Computed values

## GdRu2Al10 [Cmcm]
r²SCAN results
largest spin moment within a sphere: 7.14 μB

## CaV2(PO4)3 [C2]
r2SCAN+U results
largest spin moment within a sphere: 1.51 μB
best other order less best altermagnet: -1.9 meV per magnetic atom

## NaGdTe2 (sodium gadolinium telluride) [R-3m]
r2SCAN+rVV10 results
largest spin moment within a sphere: 7.03 μB

## Cs3US4 (cesium uranium sulfide) [Cmmm]
r2SCAN+rVV10 results
largest spin moment within a sphere: 1.18 μB

## Cs4KAg3F12 (cesium potassium silver fluoride) [I4/mmm]
r²SCAN results
largest spin moment within a sphere: 0.86 μB

## MgV3O7 (magnesium vanadium oxide) [Pnma]
r2SCAN+U results
largest spin moment within a sphere: 0.72 μB
mean spin splitting in the top 1 eV of filled states: 0.000 eV
mean spin splitting in the bottom 1 eV of empty states: 0.003 eV
best other order less best altermagnet: 0.0 meV per magnetic atom

## Li2CeNpS4 [P2/m]
r²SCAN results
largest spin moment within a sphere: 3.64 μB

## La2FeRuAs2O2 [P-4m2]
r²SCAN results
largest spin moment within a sphere: 2.70 μB

## Na2CePuTe4 (sodium cerium plutonium telluride) [P2/m]
r2SCAN+rVV10 results
largest spin moment within a sphere: 4.97 μB

## TlPaCl5 (thallium protactinium chloride) [C2/c]
r2SCAN+rVV10 results
largest spin moment within a sphere: 0.91 μB
mean spin splitting in the top 1 eV of filled states: 0.004 eV
mean spin splitting in the bottom 1 eV of empty states: 0.008 eV
best other order less best altermagnet: 0.0 meV per magnetic atom

## YCoAs2 (yttrium cobalt arsenide) [P4/nmm]
r²SCAN results
largest spin moment within a sphere: 0.79 μB

## BiNiSc2O6 (bismuth nickel scandium oxide) [R3]
r2SCAN+U results
largest spin moment within a sphere: 1.69 μB

## Rb2KCu2Cl7 (rubidium potassium copper chloride) [I4/mmm]
r2SCAN+U+rVV10 results
largest spin moment within a sphere: 0.47 μB

## HfCoCuAl intermetallic [F-43m]
r²SCAN results
largest spin moment within a sphere: 1.38 μB

## Cu3NiSe4 (copper nickel selenide) [I-42m]
r²SCAN results
largest spin moment within a sphere: 0.91 μB

## Ac5Ru2O12 [C2/m]
r²SCAN results
largest spin moment within a sphere: 1.33 μB